Computed values

Calculations on Fe3VS4 (Cc) with r2SCAN+rVV10 yield a modulus of rigidity of 46 GPa and a Young's modulus of 117 GPa.

Calculations on monoclinic iron vanadium oxide (Fe2VO5) (C2/c) with r2SCAN+U yield a formation energy per atom of -2.0 eV/atom.

Calculations on tetragonal nickel iron oxide (Ni4FeO5) (I4/m) with r2SCAN+U yield a computed bandgap of 2.2 eV.

Calculations on orthorhombic barium yttrium phosphide (Ba3Y2P4) (Cmcm) with r2SCAN yield a net magnetic moment μ of 0.0 μ_B/atom.

With r2SCAN, we obtain for Ti6Ge (P31m) (remark: the magnetic order is undecided) a maximum local moment m_max of 0.59 μ_B, a magnetic polarization J of 0.06 T and an absolute spin polarisation at the Fermi level of 7 %.

With r2SCAN, we obtain for 6H-perovskite Ru2CuBa3O9 (Cmcm) a formation energy per atom of -2.0 eV/atom.

Calculations on orthorhombic CoBiSrSbO6 (Pbca) with r2SCAN+U yield a net magnetic moment μ of 0.0 μ_B/atom.

Calculations on triclinic KP3I4 (P-1) with r2SCAN+rVV10 yield a cell volume per atom of 36 Å3/atom.

With r2SCAN, we obtain for Ni3Mo8N12 (P312) (remark: the magnetic order is undecided) a net magnetic moment μ of 0.0 μ_B/atom.

Calculations on Zn3CoTaN4 (Cmm2) with r2SCAN yield a computed bandgap of 1.1 eV.

With r2SCAN, we obtain for CsCd4Fe5S12 (P1) a formation energy per atom of -0.7 eV/atom.

With r2SCAN+rVV10, we obtain for rhombohedral Hg2GeBi4 (R3m) a volumetric mass density of 9.83 g/cm^3, an energy above the convex hull of competing phases of 72 meV/atom, an E_coh per atom of 2.18 eV/atom and a DOS at E_F of 0.25 per eV per atom.